Calculated properties

r²SCAN+rVV10 with HSE06 band edges run on monolayer α-In2Se3 (tetrahedral In down) on Mo(111) (remark: the sheet didn't stay whole; this method failed a lab check: a barrier's change between two contacts, against spectra) finished: electron barrier = 0.419 eV, hole barrier = 1.12 eV
r²SCAN+rVV10 run on La2Pd2O5(110) [P4_2/m]/MgO2H2(0001) [P-3m1] stack finished: work of separation = 1.01 J/m², shortest distance across = 1.52 Å, interface dipole = 1.66 eV
r²SCAN+rVV10 run on Fm-3m Ag(111) on Fd-3m Gd2Sn2O7(110) (remark: this method failed a lab check: work of separation) finished: work of separation = 0.712 J/m²
r²SCAN+rVV10 with HSE06 band edges run on ScOBr/ZrSSe vdW heterojunction (remark: this method failed a lab check: barrier for holes) finished: hole barrier from the lower sheet into the upper = 1.77 eV
DFT-r2SCAN run on Ru3Ga/SiO2 (remark: a learned potential made the glass) finished: effective work function = 4.59 eV, work function of the parted electrode = 4.57 eV, unrelaxed work of separation = 0.540 J/m²
r²SCAN+rVV10 run on As2Te3(001) [C2/m]/SmSI(0001) [R-3m] stack finished: work of separation = 0.209 J/m², shortest distance across = 3.60 Å, interface dipole = 0.203 eV
r²SCAN+rVV10 run on Mg(0001) on NbC(001) (rock salt structure) finished: work of separation = 1.63 J/m², work of adhesion (at most twice the metal's surface energy) = 1.33 J/m², contact angle = 0 degrees, spacing = 2.28 Å
DFT-r2SCAN run on triclinic Zr7N8 (P-1) finished: calculated band gap = 0.00 eV
HSE06+SOC run on In0.375Ga0.625As0.3125Sb0.6875/In0.375Al0.5625Ga0.0625As0.3125Sb0.6875 heterojunction, (001) orientation, at the in-plane lattice constant of In0.625Al0.375As finished: electron barrier from the first layer into the second = 0.563 eV, hole barrier from the first layer into the second = 0.205 eV, calculated first layer's gap = 0.371 eV, calculated second layer's gap = 1.14 eV
r²SCAN+rVV10 run on P63/mmc Ti2AlC(0001) on Pm-3m CuAu3(111) finished: work of separation = 4.17 J/m², shortest distance across = 2.64 Å, contact potential = -0.454 eV
r²SCAN+rVV10 run on P63/mmc Hf(0001) on Fm-3m La(111) finished: work of separation = 2.59 J/m², shortest distance across = 3.13 Å, contact potential = 1.20 eV
r²SCAN+rVV10 run on Pm-3m SrTiO3(100) on Fm-3m SrSe(100) finished: work of separation = 0.662 J/m², shortest distance across = 2.54 Å, interface dipole = 0.222 eV
r²SCAN+rVV10 run on RbTbS2(10-11) [R-3m]/MoTe2(0001) [P6_3/mmc] stack, lattice match 2 finished: work of separation = 0.214 J/m², shortest distance across = 3.45 Å, interface dipole = -0.940 eV
r²SCAN+rVV10 run on BiOCl on GeS finished: binding energy = 13.6 meV/Å², spacing = 3.28 Å, interface dipole = -0.0795 eV
r²SCAN+rVV10 with HSE06 band edges run on CuPd(110)/ZrSiO4(100) finished: electron barrier = 2.28 eV
r²SCAN+rVV10 with HSE06 band edges run on Cu(100) [Fm-3m]/Ba5Sb4(100) [Cmce] contact (remark: this method failed a lab check: a barrier's change between two metals on one substrate) finished: electron barrier = 0.200 eV, hole barrier = 0.513 eV
r²SCAN+rVV10 run on ThSe(100) [Fm-3m]/Cu(100) [Fm-3m] stack, lattice match 4 finished: work of separation = 1.66 J/m², shortest distance across = 2.49 Å, contact potential = -1.68 eV
r²SCAN+rVV10 run on P6/mmm YGa2(10-11) on Pm-3m SrMg(100), fit 3 finished: work of separation = 1.62 J/m², shortest distance across = 2.59 Å, contact potential = 0.745 eV
r²SCAN+rVV10 run on Hf(10-10) [P6_3/mmc]/Na2Te(110) [Fm-3m] stack, lattice match 3 finished: shortest distance across = 2.85 Å, interface dipole = 0.913 eV
r²SCAN+rVV10 run on TaO2(100) [P4_2/mnm]/VH2(111) [Fm-3m] stack finished: work of separation = 1.78 J/m², shortest distance across = 1.83 Å, contact potential = -0.353 eV
r²SCAN+rVV10 run on Pnma PtSi(011) on P3121 BaZnO2(0001), fit 2 finished: shortest distance across = 1.64 Å, interface dipole = 2.39 eV
HSE06+SOC run on Al0.4375Ga0.5625N/AlN heterojunction, (10−10) orientation, at the in-plane lattice constant of AlN (remark: this method failed a lab check: barrier for holes) finished: hole barrier from the first layer into the second = 0.528 eV
r²SCAN with hybrid band edges run on interface between Hf0.6La0.4O1.8 and GaN (remark: a learned potential made the glass) finished: hole barrier = 0.952 eV
r²SCAN+rVV10 with HSE06 band edges run on Mg(0001) [P6_3/mmc]/Na2S(111) [Fm-3m] contact (remark: this method failed a lab check: a barrier's change between two metals on one substrate) finished: electron barrier = 1.37 eV, hole barrier = 2.21 eV
r²SCAN+rVV10 run on Imm2 Cu2GeTe3(010) on I4/mmm Ba3In2O6(001) finished: shortest distance across = 1.94 Å, interface dipole = 1.21 eV
r²SCAN+rVV10 with HSE06 band edges run on I4/mmm Ba2HfS4(001) on Fm-3m BaTe(100) finished: valence offset (film less substrate) = -1.01 eV, conduction offset (film less substrate) = -1.43 eV
r²SCAN+rVV10 with HSE06 band edges run on Mo2B(101) [I4/mcm]/Bi2Se3O10(100) [C2/c] contact (remark: this method failed a lab check: a barrier's change between two metals on one substrate) finished: electron barrier = 1.57 eV, hole barrier = 3.13 eV
r²SCAN+rVV10 with HSE06 band edges run on Tl(0001) contact to 1L arsenene (remark: this method failed a lab check: a barrier's change between two contacts, against spectra) finished: electron barrier = 0.557 eV, hole barrier = 1.55 eV
r²SCAN+rVV10 run on Fm-3m Au(111) on Pnnm OsSb2(010) (remark: this method failed a lab check: work of separation) finished: work of separation = 1.60 J/m²
HSE06+SOC run on CdS0.0625Se0.3125Te0.625/MgTe heterojunction, (001) orientation, at the in-plane lattice constant of MgTe finished: electron barrier from the first layer into the second = 1.35 eV, hole barrier from the first layer into the second = 0.540 eV, calculated first layer's gap = 1.11 eV, calculated second layer's gap = 3.00 eV
r²SCAN+rVV10 with HSE06 band edges run on LaOF(100) [P4/nmm]/CuGaS2(101) [I-42d] heterojunction finished: valence offset (film less substrate) = -2.42 eV, conduction offset (film less substrate) = 1.79 eV
r²SCAN+rVV10 run on Fm-3m Cu(100) on P-43m Cu3NbS4(100), fit 2 finished: shortest distance across = 2.30 Å, interface dipole = -0.125 eV